[PBEsol+DMFT] CrMnTiO6 (P312, #149), shear strain of +1.2% between the [0001] and [1-100] directions (remark: not the ground state): computed energy gap = 0.00 eV
[LDA] Ag2Sb2MnSe6 (C2/m, #12): computed energy gap = 0.00 eV
[r2SCAN+rVV10] Ni11Si5 (Pm-3m, #221): computed energy gap = 0.00 eV
[GGA-PBEsol] InNi2Cu2Lu (P-4m2, #115): computed energy gap = 0.00 eV